Simulation summary

Compound; Case; Functional; Remark; out-of-plane polar off-centering of cations relative to anions in cation plane 1 [Å]; out-of-plane polar off-centering of cations relative to anions in cation plane 2 [Å]; out-of-plane polar off-centering of cations relative to anions in cation plane 3 [Å]; out-of-plane polar off-centering of cations relative to anions in cation plane 4 [Å]; out-of-plane polar off-centering of cations relative to anions in cation plane 5 [Å]; out-of-plane polar off-centering of cations relative to anions in cation plane 6 [Å]
Pca2_1 HfO₂(111) ferroelectric capacitor with V-terminated VN(111) electrodes under short-circuit boundary conditions; monodomain film 6 cation layers thick, rock-salt VN strained into registry with it, atomically sharp interfaces, cubic fluorite taken as zero polarization, layer count starting next to the electrode that P points away from; r2SCAN+rVV10; "not checked against measurements; the electrode is strained by up to 7.3%; an electrode reconstructed"; 0.21; 0.18; 0.17; 0.17; 0.17; 0.13